Computed values

compound  space group  system  method  remark  result  experimental value
Pd2As  P31m  P-for-As substitution (P_{As}) (site 1 of 2), 1 of 9 replaced  GGA-PBEsol  -  average DOS within approximately ±0.4 eV of the Fermi level 0.509 states/eV per atom  -
AlVSe4  P2/m  -  LDA (VWN)  -  magnetic moment per atom 0.0 μB/atom  -
SrAgNiAs2  I-4m2  (100) surface, 6.4 Å film  r²SCAN  -  average DOS within approximately ±0.2 eV of the Fermi level 0.479 states/eV per atom  -
InSn  C2/m  (0 1 0) face, slab thickness = 5.1 Å  GGA-PBEsol  -  mean distance to the closest neighbouring atom 3.176 angstrom; film thickness t from the outermost nuclear positions 3.239 angstrom; shortest interatomic distance 3.030 angstrom  -
GaBNSb  P3m1  (11-20) face, slab thickness = 8.6 Å  GGA-PBE  doubtful: it includes the strain energy of another functional's geometry  surface energy 0.2 J/m^2  -
Ge2SeTe  Cm  (0 1 0) face, slab thickness = 8.1 Å  GGA-PBEsol  -  valence band maximum below the vacuum level 4.7 eV  -
Sn2GeSi  P3m1  -  r2SCAN+SOC  -  average DOS within approximately ±0.4 eV of the Fermi level 0.107 states/eV per atom  -
Hg3AsSe4I  P63mc  -  PBE+D3(BJ)  -  a-axis lattice constant 7.807 angstrom; unit cell dimension c 9.756 angstrom  a = 7.69, c = 9.968 Å (hexagonal)